Simulation summary

## Cd₂PCl [P3m1, #156], (11-20) face, 6.5 Å film
DFT-HSE06 results
VBM depth below vacuum: 5.79 eV